Calculated properties

[HSE06] trigonal NiVAsO6 in P-31c: largest unsigned sphere-projected magnetic moment among nickel sites = 1.75 μ_B
[HSE06] Ag2Cu2Cl7 in C2/m: largest unsigned sphere-projected magnetic moment among copper sites = 0.63 μ_B, largest unsigned sphere-projected magnetic moment among silver sites = 0.20 μ_B, largest unsigned sphere-projected magnetic moment among chlorine sites = 0.17 μ_B
[HSE06] Co3Pa(BO3)4 in C2: largest unsigned sphere-projected magnetic moment among cobalt sites = 3.11 μ_B, largest unsigned sphere-projected magnetic moment among oxygen sites = 0.10 μ_B
[HSE06] RbMnCl2F in P4/mmm: largest unsigned sphere-projected magnetic moment among manganese sites = 4.16 μ_B
[HSE06] hexagonal chromium tin oxide CrSnO2 in P63/mmc: largest unsigned sphere-projected magnetic moment among chromium sites = 2.52 μ_B
[HSE06] tetragonal thallium copper cadmium bromide Tl2CuCdBr6 in I4/m: largest unsigned sphere-projected magnetic moment among copper sites = 0.56 μ_B
[HSE06] monoclinic BaCoTeO6 in C2: largest unsigned sphere-projected magnetic moment among cobalt sites = 0.96 μ_B
[HSE06] orthorhombic lead cadmium nickel oxide PbCdNiO4 in Imma: largest unsigned sphere-projected magnetic moment among nickel sites = 1.72 μ_B
[HSE06] BaLaNiNbO6 in P1: largest unsigned sphere-projected magnetic moment among nickel sites = 1.72 μ_B
[HSE06] CuAuF5 in C2/c: largest unsigned sphere-projected magnetic moment among copper sites = 0.81 μ_B
[HSE06] monoclinic KVHSe2O7 in P21/m: largest unsigned sphere-projected magnetic moment among vanadium sites = 0.72 μ_B
[HSE06] Cu2AuF6 in P-1: largest unsigned sphere-projected magnetic moment among copper sites = 0.78 μ_B, largest unsigned sphere-projected magnetic moment among gold sites = 0.48 μ_B
[HSE06] YCrF5 in P21/c: largest unsigned sphere-projected magnetic moment among chromium sites = 3.07 μ_B
[HSE06] monoclinic rubidium cobalt aluminum chloride RbCoAlCl6 in C2: largest unsigned sphere-projected magnetic moment among cobalt sites = 2.68 μ_B
[HSE06] monoclinic chromium uranium iodide CrUI6 in C2/m: largest unsigned sphere-projected magnetic moment among chromium sites = 3.67 μ_B, largest unsigned sphere-projected magnetic moment among uranium sites = 2.10 μ_B
[HSE06] monoclinic thallium iron chloride TlFe2Cl8 in C2/m: largest unsigned sphere-projected magnetic moment among iron sites = 3.87 μ_B, largest unsigned sphere-projected magnetic moment among thallium sites = 0.25 μ_B, largest unsigned sphere-projected magnetic moment among chlorine sites = 0.17 μ_B